Within r²SCAN, La2Cu3Pd3Al in #1 (remark: doubtful: the cell and its end members may not have kept one structure) is found to have a mixing energy relative to La2Pd6Al and La2Cu6Al in the P-3m1 structure of -1.594 meV per atom.